DFT results

Q: What does r²SCAN+D3(BJ)-ATM give for Hf on the Ta site in TaAs [I41md, tetragonal] (1 out of 18) (remark: doubtful)?
A: The substitution energy E_sub is -0.81 eV.

Q: What does LDA give for Zn on the In site in Sc2InC [R-3m, rhombohedral] (1 out of 7) (remark: doubtful: it includes the strain energy of another functional's geometry)?
A: The substitution energy E_sub is 0.95 eV.

Q: What does r²SCAN give for Ga substituting for Ge in GeSi2 [P63/mmc] (1 in 12)?
A: The substitution energy E_sub is 0.20 eV.

Q: What does PBEsol give for Si on the Al site in CuAlSTe [I212121, orthorhombic] (1 out of 8)?
A: The substitution energy E_sub is 2.07 eV.

Task: estimate the HSE06 result for Co substituting for Si in FeSi2 [P4/mmm] (1 in 16).
Answer: substitution energy E_sub 0.44 eV

Q: What does PBEsol give for Ag on the Zn site in ZnIn2Se4 [I41/amd, tetragonal] (1 out of 4)?
A: The substitution energy E_sub is 1.39 eV.

Q: What does PBEsol give for F on the O site in Sr2TiOsO6 [Fm-3m, cubic] (1 out of 18)?
A: The substitution energy E_sub is -0.06 eV.

Task: estimate the MACE-MPA-0 (machine-learned potential) result for Pt on the Co site in HfCo2Al5 [I4/mmm, tetragonal] (1 out of 8).
Answer: substitution energy E_sub -0.90 eV

Q: What does HSE06 give for Y on the Sc site in Sc2S2Se [Immm, orthorhombic] (1 out of 18)?
A: The substitution energy E_sub is -0.34 eV.

Task: estimate the r²SCAN+SOC result for Ca substituting for La (9-fold site) in La2Pt2Ge3 [P21/m] (1 in 8) (remark: doubtful: it includes the strain energy of another functional's geometry).
Answer: substitution energy E_sub 0.92 eV

Task: estimate the r²SCAN+D3(BJ) result for Cu on the Te site in hexagonal GaTe [P63/mmc, hexagonal] (1 out of 16).
Answer: substitution energy E_sub 3.10 eV

Q: What does PET-OMat-S (machine-learned potential) give for Nb on the W site (next to 3 Se and 3 Te) in TaW3Se6Te2 [P-6m2, hexagonal] (1 out of 9) (remark: doubtful: it includes the strain energy of another functional's geometry)?
A: The substitution energy E_sub is -1.14 eV.

Task: estimate the PBEsol result for Bi on the Sb site in HfTiSb [P4/nmm, tetragonal] (1 out of 8).
Answer: substitution energy E_sub 1.15 eV

Task: estimate the HSE06 result for S on the O site in rhombohedral KNbO3 [R3m, rhombohedral] (1 out of 21) (remark: doubtful: it includes the strain energy of another functional's geometry).
Answer: substitution energy E_sub 3.73 eV

Q: What does HSE06 give for Sb on the Ge site in Zr4Ni7Ge6 [Im-3m, cubic] (1 out of 12) (remark: doubtful: it includes the strain energy of another functional's geometry)?
A: The substitution energy E_sub is 0.33 eV.

Q: What does AM05 give for Zn on the Al site (site 1 of 2) in Al2TiO5 [Cmc21, orthorhombic] (1 out of 12) (remark: doubtful: it includes the strain energy of another functional's geometry)?
A: The substitution energy E_sub is 5.88 eV.

Q: What does PET-MAD-S 1.6 (machine-learned potential) give for Cu on the Mg site in MgIn8 [I4/mmm, tetragonal] (1 out of 4) (remark: doubtful: it relaxed to a cell whose proportions differ from the given one's by over 8%)?
A: The substitution energy E_sub is 1.00 eV.

Task: estimate the LAK result for Ir substituting for Si (site 5 of 5) in SiC [P3m1] (1 in 20) (remark: doubtful: it includes the strain energy of another functional's geometry).
Answer: substitution energy E_sub 4.43 eV

Q: What does r²SCAN+rVV10 give for In substituting for Pb (next to 4 S and 2 Se) in PbSnSSe [P2/m] (1 in 8) (remark: doubtful: the cells may differ in a second way, such as a distortion that only some of them made, so their differences needn't come from the stated change)?
A: The substitution energy E_sub is 0.28 eV.

Task: estimate the HSE06 result for Cu on the Ni site (site 2 of 3) in Pt5Ni7 [C2/m, monoclinic] (1 out of 21) (remark: doubtful: it includes the strain energy of another functional's geometry).
Answer: substitution energy E_sub 0.58 eV

Task: estimate the r²SCAN result for Sn on the In site in Ag5ZnIn [P4/mmm, tetragonal] (1 out of 4).
Answer: substitution energy E_sub 0.31 eV

Task: estimate the PBEsol result for Bi substituting for Sn in BaGaSnH [P3m1] (1 in 9) (remark: doubtful).
Answer: substitution energy E_sub 0.19 eV

Task: estimate the r²SCAN+D3(BJ) result for Cl on the Se site (site 1 of 3) in ordered GaSe0.375S0.625 [P1, triclinic] (1 out of 6).
Answer: substitution energy E_sub 0.76 eV

Q: What does MACE-MPA-0+D3(BJ) (machine-learned potential) give for vanadium on the Mo site (next to 2 S, 3 Se and 1 Te) in ordered MoS0.5Se1.25Te0.25 [Pm, monoclinic] (1 out of 16)?
A: The substitution energy E_sub is 0.07 eV.